NiCs2F6 (No. 225) was studied in r2SCAN+U, where its stiffness coefficient c11 equals 29.3 GPa, its stiffness coefficient c12 equals 14.8 GPa and its stiffness coefficient c44 equals 7.8 GPa.
Within r²SCAN, CaMnAl11 (C2/m) is found to have a stiffness coefficient c46 of -5.0 GPa.
Mg15Si (No. 187) was studied in r²SCAN, where its stiffness coefficient c11 equals 67.2 GPa, its stiffness coefficient c12 equals 35.8 GPa, its stiffness coefficient c13 equals 23.9 GPa, its stiffness coefficient c33 equals 78.4 GPa and its stiffness coefficient c44 equals 17.2 GPa.
Nb2CaS4 (No. 57) was studied in r²SCAN, where its stiffness coefficient c11 equals 180 GPa, its stiffness coefficient c12 equals 41.9 GPa, its stiffness coefficient c13 equals 57.1 GPa, its stiffness coefficient c22 equals 152 GPa, its stiffness coefficient c23 equals 40.0 GPa and its stiffness coefficient c33 equals 177 GPa.
CuLaBaSeS2 (No. 63) was studied in r2SCAN+rVV10 (remark: elastically unstable), where its stiffness coefficient c11 equals 111 GPa, its stiffness coefficient c12 equals 36.5 GPa, its stiffness coefficient c13 equals 19.9 GPa, its stiffness coefficient c22 equals 62.4 GPa, its stiffness coefficient c23 equals 28.6 GPa and its stiffness coefficient c33 equals 91.7 GPa.
Al3MoSc4 (No. 139) was studied in r²SCAN, where its stiffness coefficient c11 equals 192 GPa, its stiffness coefficient c12 equals 13.3 GPa, its stiffness coefficient c13 equals 71.4 GPa, its stiffness coefficient c33 equals 136 GPa, its stiffness coefficient c44 equals 82.7 GPa and its stiffness coefficient c66 equals 30.1 GPa.
Within r²SCAN, Ga2PdRhSr (No. 129) is found to have a stiffness coefficient c11 of 128 GPa, a stiffness coefficient c12 of 66.7 GPa, a stiffness coefficient c13 of 93.1 GPa, a stiffness coefficient c33 of 126 GPa, a stiffness coefficient c44 of 31.6 GPa and a stiffness coefficient c66 of 6.2 GPa.
Au2BaF12 (No. 115) was studied in r2SCAN+rVV10 (remark: elastically unstable), where its stiffness coefficient c11 equals 19.9 GPa, its stiffness coefficient c12 equals 21.6 GPa, its stiffness coefficient c13 equals 14.0 GPa, its stiffness coefficient c33 equals 27.6 GPa, its stiffness coefficient c44 equals -0.4 GPa and its stiffness coefficient c66 equals 11.5 GPa.